Calculated properties

Task: estimate the WC result for CaF₂ (Fm-3m, cubic).
Answer: calculated direct gap Eg,dir 7.569 eV
Experiment gives it a smallest direct gap of 11.7 eV (fluorite, single crystal, Γ15-Γ1 interband transition, above exciton peak, reflection spectra).

Q: What does PBEsol give for RhNiSi₄ (R-3m, rhombohedral)?
A: The E_form is -0.5 eV atom⁻¹.

Task: estimate the r²SCAN result for RbCa2O6At (R-3) (on the lattice of RbSr2O6At).
Answer: average distance from each atom to its closest neighbor 2.171 Å and ⟨d⟩ from the Ca site to its 6 NNs 2.426 Å

Task: estimate the PBE0 result for BaSrMgP₂ (Cmc2₁, orthorhombic).
Answer: incompressibility 44 GPa